Computed values

An O atom (bonded to 3 Ga; to 1 In and 3 Ga without the defect; 2.74 Å from the defect) at an O vacancy (charge +2; the missing O was bonded to 3 Ga; nearest metals Ga at 2.1 Å, Ga at 2.4 Å, Ga at 3.0 Å, Ga at 3.1 Å and Ga at 3.6 Å) in amorphous In-Ga oxide (In:Ga = 1:5) was studied in r2SCAN meta-GGA (remark: such values missed their lab check; a learned potential made the glass; includes a lasting rearrangement of the glass), where its NQCC C_Q for ¹⁷O equals 5.37 MHz and its EFG asymmetry parameter η equals 0.41.

Within LAK on r2SCAN geometries, an O atom (bonded to 2 In and 2 Zn; 2.97 Å from the defect) at an O vacancy holding one H (charge -1; as H on metal; the missing O was bonded to 4 Zn; nearest metals Zn at 1.8 Å, Zn at 1.9 Å, Zn at 2.1 Å, Zn at 2.1 Å and Ga at 3.5 Å) in amorphous In-Ga-Zn oxide (In:Ga:Zn = 5:1:6) (remark: such values missed their lab check; a learned potential made the glass; it may ionize in a larger cell; metals trap two of the electrons, and in HSE06 such forms are almost never as stable as charge +1) is found to have a NQCC C_Q for ¹⁷O of -1.45 MHz.

An O atom (bonded to 2 Ga and 1 Zn; 2.20 Å from the defect) at an O vacancy (charge 0; the missing O was bonded to 3 Ga; nearest metals Ga at 1.6 Å, Ga at 1.7 Å, Ga at 2.1 Å, Zn at 2.8 Å and Ga at 3.0 Å) in amorphous gallium zinc oxide with an atomic Ga:Zn ratio of 5:1 was studied in LAK on r2SCAN geometries (remark: such values missed their lab check; a learned potential made the glass), where its NQCC C_Q for ¹⁷O equals 4.25 MHz.

Within LAK on r2SCAN geometries, an O atom (neighbours Ga at 1.81 Å (which has 4 O), Ga at 1.84 Å (4 O), Zn at 2.11 Å (4 O); 3.52 Å from the defect) at an O vacancy (charge +2; the missing O was bonded to 2 Ga and 1 Zn; nearest metals Zn at 2.5 Å, Ga at 2.9 Å, Ga at 2.9 Å, Zn at 2.9 Å and Ga at 3.1 Å) in amorphous gallium zinc oxide with an atomic Ga:Zn ratio of 1:1 (remark: such values missed their lab check; a learned potential made the glass; includes a lasting rearrangement of the glass) is found to have a NQCC C_Q for ¹⁷O of 4.10 MHz and an EFG asymmetry parameter η of 0.59.

An O atom (bonded to 2 In and 1 Ga; 3.87 Å from the defect) (the lower in coupling of 2 such) at interstitial H (charge +1; as a hydroxyl; nearest metals In at 2.5 Å, In at 2.6 Å, In at 2.7 Å, In at 2.7 Å and Ga at 3.2 Å) in amorphous indium gallium oxide with an atomic In:Ga ratio of 2:1 was studied in HSE06 on r2SCAN geometries (remark: such values missed their lab check; a learned potential made the glass; the sign means little, as η is near 1), where its NQCC C_Q for ¹⁷O equals 4.60 MHz.

An O atom (bonded to 2 In and 1 Ga; 3.55 Å from the defect) at an O vacancy (charge +2; the missing O was bonded to 2 In and 1 Ga; nearest metals Ga at 2.1 Å, In at 2.2 Å, In at 2.3 Å, In at 3.2 Å and Zn at 3.3 Å) in a-InGaZnO (In:Ga:Zn = 3:1:1) was studied in r2SCAN meta-GGA (remark: such values missed their lab check; a learned potential made the glass; includes a lasting rearrangement of the glass), where its NQCC C_Q for ¹⁷O equals 6.21 MHz and its EFG asymmetry parameter η equals 0.63.

An O atom (bonded to 2 In and 1 Zn; 3.25 Å from the defect) at an O vacancy holding one H (charge +1; as H on metal; the missing O was bonded to 1 In and 2 Zn; nearest metals Zn at 1.9 Å, In at 1.9 Å, Zn at 2.4 Å, In at 3.4 Å and In at 3.5 Å) in amorphous In-Zn oxide (In:Zn = 2:1) was studied in HSE06 on r2SCAN geometries (remark: such values missed their lab check; a learned potential made the glass), where its NQCC C_Q for ¹⁷O equals 4.55 MHz.

An O atom (bonded to 2 In and 2 Ga; 2.70 Å from the defect) at an O vacancy holding one H (charge -1; as H on metal; the missing O was bonded to 1 In and 3 Ga; nearest metals Ga at 1.8 Å, Ga at 2.0 Å, In at 2.5 Å, Ga at 2.5 Å and Ga at 3.1 Å) in a-InGaZnO (In:Ga:Zn = 1:4:1) was studied in r2SCAN meta-GGA (remark: such values missed their lab check; a learned potential made the glass; metals trap two of the electrons, and in HSE06 such forms are almost never as stable as charge +1), where its NQCC C_Q for ¹⁷O equals -2.90 MHz and its EFG asymmetry parameter η equals 0.87.

An O atom (bonded to 2 In and 2 Zn; 3.20 Å from the defect) at an O vacancy with one H 3.6 Å away (charge -1; as H on metal; the missing O was bonded to 1 In, 2 Ga and 1 Zn; the metals nearest to the vacant site are Ga at 1.3 Å, In at 1.7 Å, Zn at 2.7 Å, Ga at 3.1 Å and Zn at 3.3 Å) in a-InGaZnO (In:Ga:Zn = 2:1:3) was studied in HSE06 on r2SCAN geometries (remark: such values missed their lab check; a learned potential made the glass; metals trap two of the electrons, and in HSE06 such forms are almost never as stable as charge +1), where its NQCC C_Q for ¹⁷O equals 3.13 MHz.

Within LAK on r2SCAN geometries, an O atom (bonded to 4 In; 2.74 Å from the defect) at interstitial H (charge -1; as H on metal; nearest metals In at 1.9 Å, In at 2.7 Å, In at 2.9 Å, In at 3.1 Å and In at 3.2 Å) in non-crystalline In₂O₃ (remark: such values missed their lab check; a learned potential made the glass; usually not the lowest form at this charge) is found to have a NQCC C_Q for ¹⁷O of -3.14 MHz.

An O atom (bonded to 3 In and 1 Zn; 2.97 Å from the defect) at an O vacancy (charge +2; the missing O was bonded to 4 In; nearest metals In at 1.8 Å, In at 2.4 Å, In at 2.9 Å, In at 3.0 Å and Zn at 3.2 Å) in amorphous In-Zn oxide (In:Zn = 5:1) was studied in r2SCAN meta-GGA (remark: such values missed their lab check; a learned potential made the glass), where its NQCC C_Q for ¹⁷O equals -2.82 MHz and its EFG asymmetry parameter η equals 0.51.

Within r2SCAN meta-GGA, an O atom (bonded to 3 In and 1 Ga; 3.71 Å from the defect) (the lower in coupling of 2 such) at interstitial H (charge -1; as a hydroxyl; nearest metals Ga at 2.3 Å, In at 2.6 Å, In at 2.8 Å, Ga at 3.0 Å and In at 3.3 Å) in amorphous indium gallium oxide with an atomic In:Ga ratio of 3:1 (remark: such values missed their lab check; a learned potential made the glass; the structure isn't a minimum in HSE06; it may ionize in a larger cell; metals trap two of the electrons, and in HSE06 such forms are almost never as stable as charge +1; includes a lasting rearrangement of the glass) is found to have a NQCC C_Q for ¹⁷O of -1.65 MHz and an EFG asymmetry parameter η of 0.61.

An O atom (bonded to 3 Ga; 2.34 Å from the defect) at an O vacancy with one H 3.0 Å away (charge -1; as H on metal; the missing O was bonded to 3 Ga; the metals nearest to the vacant site are Ga at 1.5 Å, Ga at 1.8 Å, Ga at 2.3 Å, Ga at 3.2 Å and Ga at 3.5 Å) in non-crystalline Ga₂O₃ was studied in r2SCAN meta-GGA (remark: such values missed their lab check; a learned potential made the glass; metals trap two of the electrons), where its NQCC C_Q for ¹⁷O equals 6.36 MHz and its EFG asymmetry parameter η equals 0.09.

Within r2SCAN with semicore states, an O atom (bonded to 1 In and 2 Zn at 1.92 to 2.08 Å) in amorphous In-Zn oxide (In:Zn = 1:2) (defect-free, quenched sample 4) (remark: such values missed their lab check; a learned potential made the glass) is found to have a NQCC C_Q for ¹⁷O of 4.56 MHz.

Within r2SCAN meta-GGA, an O atom (bonded to 2 In and 2 Zn; 3.96 Å from the defect) at interstitial H (charge -1; as H on metal; nearest metals Zn at 1.8 Å, Zn at 1.8 Å, Zn at 2.5 Å, Zn at 2.7 Å and In at 3.0 Å) in a-InGaZnO (In:Ga:Zn = 1:1:2) (remark: such values missed their lab check; a learned potential made the glass; usually not the lowest form at this charge) is found to have a NQCC C_Q for ¹⁷O of -2.12 MHz and an EFG asymmetry parameter η of 0.63.

An O atom (bonded to 1 In and 2 Ga; 2.76 Å from the defect) at an O vacancy holding one H (charge +1; as H on metal; the missing O was bonded to 2 Ga and 1 Zn; nearest metals Ga at 1.8 Å, Zn at 1.9 Å, Ga at 2.8 Å, Ga at 3.2 Å and In at 3.5 Å) in a-InGaZnO (In:Ga:Zn = 10:1:1) was studied in LAK on r2SCAN geometries (remark: such values missed their lab check; a learned potential made the glass), where its NQCC C_Q for ¹⁷O equals 6.01 MHz.

An O atom (bonded to 4 Zn; 3.09 Å from the defect) at an O vacancy (charge +2; the missing O was bonded to 1 Ga and 2 Zn; nearest metals Zn at 1.9 Å, Ga at 2.2 Å, Zn at 2.6 Å, Ga at 3.2 Å and Ga at 3.9 Å) in amorphous gallium zinc oxide with an atomic Ga:Zn ratio of 1:2 was studied in HSE06 on r2SCAN geometries (remark: such values missed their lab check; a learned potential made the glass; includes a lasting rearrangement of the glass), where its NQCC C_Q for ¹⁷O equals 1.92 MHz.

Within HSE06 on r2SCAN geometries, an O atom (bonded to 1 In, 1 Ga and 1 Zn; to 2 In, 1 Ga and 1 Zn without the defect; 3.75 Å from the defect) at an O vacancy holding one H (charge +1; as H on metal; the missing O was bonded to 2 Ga and 1 Zn; nearest metals Ga at 1.7 Å, Ga at 1.7 Å, Zn at 2.6 Å, Ga at 3.5 Å and Zn at 3.5 Å) in a-InGaZnO (In:Ga:Zn = 2:3:1) (remark: such values missed their lab check; a learned potential made the glass; includes a lasting rearrangement of the glass) is found to have a NQCC C_Q for ¹⁷O of 4.54 MHz.

An O atom (bonded to 2 Ga and 1 Zn; 2.64 Å from the defect) at interstitial H (charge +1; as a hydroxyl; nearest metals Ga at 2.4 Å, Zn at 2.5 Å, Zn at 2.6 Å, Ga at 2.7 Å and Ga at 3.0 Å) in amorphous Ga-Zn oxide (Ga:Zn = 2:1) was studied in r2SCAN meta-GGA (remark: such values missed their lab check; a learned potential made the glass; includes a lasting rearrangement of the glass), where its NQCC C_Q for ¹⁷O equals 5.68 MHz and its EFG asymmetry parameter η equals 0.58.

An O atom (bonded to 4 Zn; 3.27 Å from the defect) at interstitial H (charge -1; as a hydroxyl; nearest metals Zn at 2.4 Å, Zn at 2.9 Å, In at 2.9 Å, Zn at 2.9 Å and In at 3.0 Å) in amorphous indium zinc oxide with an atomic In:Zn ratio of 1:3 was studied in HSE06 on r2SCAN geometries (remark: such values missed their lab check; a learned potential made the glass; it may ionize in a larger cell; metals trap two of the electrons, and in HSE06 such forms are almost never as stable as charge +1; includes a lasting rearrangement of the glass), where its NQCC C_Q for ¹⁷O equals 1.71 MHz.

Within r2SCAN meta-GGA, an O atom (bonded to 2 In and 2 Zn; 2.65 Å from the defect) at an O vacancy with one H 3.4 Å away (charge -1; as H on metal; the missing O was bonded to 3 In and 1 Zn; the metals nearest to the vacant site are Zn at 1.6 Å, In at 1.9 Å, In at 1.9 Å, In at 2.8 Å and In at 3.4 Å) in amorphous indium zinc oxide with an atomic In:Zn ratio of 1:1 (remark: such values missed their lab check; a learned potential made the glass; it may ionize in a larger cell; metals trap two of the electrons, and in HSE06 such forms are almost never as stable as charge +1) is found to have a NQCC C_Q for ¹⁷O of 2.04 MHz and an EFG asymmetry parameter η of 0.50.

An O atom (bonded to 1 In, 1 Ga and 1 Zn; to 2 In, 1 Ga and 1 Zn without the defect; 3.29 Å from the defect) at an O vacancy (charge 0; the missing O was bonded to 2 In and 1 Zn; nearest metals In at 1.9 Å, Zn at 2.3 Å, Zn at 2.6 Å, In at 2.7 Å and Zn at 3.2 Å) in a-InGaZnO (In:Ga:Zn = 2:1:2) was studied in LAK on r2SCAN geometries (remark: such values missed their lab check; a learned potential made the glass; it may ionize in a larger cell), where its NQCC C_Q for ¹⁷O equals 4.78 MHz.

An O atom (neighbours In at 2.09 Å (which has 6 O), In at 2.13 Å (6 O), In at 2.13 Å (6 O); 2.45 Å from the defect) at an O vacancy holding one H (charge -1; as H on metal; the missing O was bonded to 4 In; nearest metals In at 1.6 Å, In at 2.0 Å, In at 2.3 Å, In at 2.7 Å and In at 3.8 Å) in a-InGaZnO (In:Ga:Zn = 4:1:1) was studied in HSE06 on r2SCAN geometries (remark: such values missed their lab check; a learned potential made the glass; it may ionize in a larger cell; metals trap two of the electrons, and in HSE06 such forms are almost never as stable as charge +1), where its NQCC C_Q for ¹⁷O equals 5.48 MHz and its EFG asymmetry parameter η equals 0.30.

Within LAK on r2SCAN geometries, an O atom (bonded to 2 In and 1 Ga; to 3 In and 1 Ga without the defect; 3.87 Å from the defect) at an O vacancy holding one H (charge -1; as H on metal; the missing O was bonded to 3 In; nearest metals In at 1.9 Å, In at 2.0 Å, In at 2.4 Å, In at 3.0 Å and Ga at 3.5 Å) in amorphous In-Ga-Zn oxide (In:Ga:Zn = 3:2:1) (remark: such values missed their lab check; a learned potential made the glass; metals trap two of the electrons, and in HSE06 such forms are almost never as stable as charge +1) is found to have a NQCC C_Q for ¹⁷O of 5.55 MHz.

Within r2SCAN meta-GGA, an O atom (bonded to 1 Ga and 3 Zn; 2.69 Å from the defect) at interstitial H (charge -1; as a hydroxyl; nearest metals Ga at 2.5 Å, Zn at 2.5 Å, Zn at 2.6 Å, Ga at 2.7 Å and In at 2.9 Å) in a-InGaZnO (In:Ga:Zn = 1:3:2) (remark: such values missed their lab check; a learned potential made the glass; metals trap two of the electrons, and in HSE06 such forms are almost never as stable as charge +1; includes a lasting rearrangement of the glass) is found to have a NQCC C_Q for ¹⁷O of 2.95 MHz and an EFG asymmetry parameter η of 0.73.

Within LAK on r2SCAN geometries, an O atom (bonded to 1 Ga and 3 Zn; 2.83 Å from the defect) at interstitial H (charge +1; as a hydroxyl; nearest metals Zn at 2.2 Å, Zn at 2.4 Å, Ga at 2.4 Å, In at 2.7 Å and Zn at 2.8 Å) in amorphous In-Ga-Zn oxide (In:Ga:Zn = 1:3:6) (remark: such values missed their lab check; a learned potential made the glass) is found to have a NQCC C_Q for ¹⁷O of -2.62 MHz.

An O atom (of a hydroxyl; neighbours In at 2.11 Å (which has 5 O), In at 2.12 Å (6 O); H at 0.973 Å; 0.97 Å from the defect) at interstitial H (charge +1; as a hydroxyl; nearest metals In at 2.7 Å, In at 2.7 Å, In at 2.8 Å, Ga at 3.0 Å and Ga at 3.4 Å) in amorphous indium gallium oxide with an atomic In:Ga ratio of 1:1 was studied in r2SCAN meta-GGA (remark: such values missed their lab check; a learned potential made the glass; the sign means little, as η is near 1), where its NQCC C_Q for ¹⁷O equals -5.61 MHz and its EFG asymmetry parameter η equals 0.91.

An O atom (bonded to 2 In and 2 Ga; 2.88 Å from the defect) at an O vacancy holding two H (charge 0; as two H on metals; the missing O was bonded to 2 Ga; nearest metals Ga at 1.7 Å, Ga at 1.9 Å, Ga at 2.6 Å, In at 3.4 Å and In at 3.5 Å) in amorphous In-Ga oxide (In:Ga = 1:2) was studied in LAK on r2SCAN geometries (remark: such values missed their lab check; a learned potential made the glass; includes a lasting rearrangement of the glass; the sign means little, as η is near 1), where its NQCC C_Q for ¹⁷O equals -2.47 MHz.

An O atom (bonded to 4 Zn; 2.62 Å from the defect) at an O vacancy holding one H (charge -1; as H on metal; the missing O was bonded to 1 In and 2 Zn; nearest metals Zn at 1.6 Å, Zn at 1.8 Å, In at 1.8 Å, Zn at 2.8 Å and In at 2.9 Å) in a-InGaZnO (In:Ga:Zn = 1:1:4) was studied in r2SCAN meta-GGA (remark: such values missed their lab check; a learned potential made the glass; metals trap two of the electrons, and in HSE06 such forms are almost never as stable as charge +1), where its NQCC C_Q for ¹⁷O equals 1.32 MHz and its EFG asymmetry parameter η equals 0.45.

An O atom (bonded to 3 Zn; 3.14 Å from the defect) at an O vacancy (charge 0; the missing O was bonded to 1 Ga and 3 Zn; nearest metals Zn at 1.6 Å, Ga at 1.6 Å, Zn at 2.4 Å, Zn at 2.4 Å and Ga at 3.2 Å) in amorphous Ga-Zn oxide (Ga:Zn = 1:5) was studied in LAK on r2SCAN geometries (remark: such values missed their lab check; a learned potential made the glass), where its NQCC C_Q for ¹⁷O equals 3.76 MHz.

An O atom (bonded to 2 In, 1 Ga and 1 Zn; 2.74 Å from the defect) at an O vacancy holding one H (charge -1; as H on metal; the missing O was bonded to 1 In, 1 Ga and 1 Zn; nearest metals Ga at 1.6 Å, In at 1.9 Å, Zn at 1.9 Å, Ga at 3.2 Å and In at 3.5 Å) in amorphous InGaZnO₄ quenched at 3 K/ps was studied in r2SCAN meta-GGA (remark: such values missed their lab check; a learned potential made the glass; metals trap two of the electrons, and in HSE06 such forms are almost never as stable as charge +1; includes a lasting rearrangement of the glass), where its NQCC C_Q for ¹⁷O equals 2.31 MHz and its EFG asymmetry parameter η equals 0.41.